TlGa(SO4)2 (#147) was studied in r²SCAN, where its atomic volume equals 13.8 Å^3/atom. SnB2O3F2 (#157) was studied in r²SCAN, where its ρ equals 4.46 g/cm3, its E_hull (compound itself excluded from the hull) equals -23 meV atom⁻¹ and its cohesive energy per atom equals 5.76 eV/atom. Within a calculation of effective masses (r2SCAN on HSE06's structure, without spin-orbit coupling), ordered Sn0.75Si0.25O2 (#65) is found to have a mh* along the lightest direction of 1.44 mₑ, a hole effective mass in the heaviest direction of 2.40 mₑ, a VB1–VB2 splitting at the VBM of 0.72 eV, a minimum CB to CB+1 separation ΔE_min around the CBM of 3.50 eV and a minimum VB1–VB2 splitting over states near the VBM of 0.61 eV. NaCaVO4 (#63) was studied in r²SCAN, where its high-frequency dielectric constant ε∞ equals 3.15, its frequency of the lowest-lying optic mode at the zone centre equals 60 cm^-1 and its highest Γ-point phonon frequency including LO–TO splitting equals 960 cm^-1. SrPdTl2 (#63) was studied in r2SCAN+rVV10, for the best-conducting or the mean polarisation, where its lowest plasmon excitation energy (polarization-averaged or polarized along the best-conducting direction) equals 10.64 eV. Within r2SCAN+D4, SO3ClF (#4) is found to have a Cl EFG Vzz of 68.41 10²¹ V/m², a Cl quadrupolar asymmetry parameter ηQ of 0.02, a ν_NQR(³⁵Cl) of 67.58 MHz and a magnitude of the quadrupole coupling constant (QCC) of ³⁵Cl of 135.15 MHz. Li3N (trilithium nitride) (#191) was studied in HSE06, where its calculated Eg (direct) equals 2.27 eV, its ρ equals 1.35 g/cm3 and its E_hull (compound itself excluded from the hull) equals -265 meV atom⁻¹. When Li3N (P6/mmm) is measured, the density is 1.28 g/cm³. Within PBEsol, CsScCl3 (#194) is found to have a ρ of 3.42 g/cm3 and a total DOS at the Fermi energy of 0.46 per eV per atom. Within HSE06, LiTlSe (P4/nmm) is found to have a total magnetic moment per atom of 0.00 μB/atom. Within r²SCAN, ordered W0.5Mo0.5Te1.5Se0.5 (#6) is found to have a conduction-band effective mass of 0.79 mₑ. Within optB86b-vdW, TeI (tellurium(I) iodide) (#166) is found to have an E_form of -0.07 eV/atom. Measurements on TeI (α, P-1) find a formation enthalpy of -7.95 kJ/mol (298.15 K, vapour pressure). ScOCl (scandium oxide chloride) (#59) was studied in PBE0, where its PBE0 band gap equals 6.76 eV.